At the DFT-HSE06 level, Zr2MoS6 in C2/m shows a density of states within about 0.2 eV of the Fermi level of 0.180 states/eV per atom, a spin polarisation near the Fermi level of 99.99 % and a largest spin moment on one atom of 1.590 μB.
According to DFT-HSE06, ordered TaVW0.5Mo0.5 in P4mm has a density of states within about 0.2 eV of the Fermi level of 0.834 states/eV per atom.
At the optPBE-vdW level, VTaN2 in Pmm2 shows a density of states within about 0.2 eV of the Fermi level of 0.094 states/eV per atom.
According to DFT-PBEsol, ZnAl in Cm (on the lattice of AlCu) has a density of states within about 0.2 eV of the Fermi level of 0.331 states/eV per atom, a Drude plasma energy (mean over directions) of 11.13 eV and a resistivity times mean free path, ρλ (mean over directions) of 5.478 10⁻¹⁶ Ω m².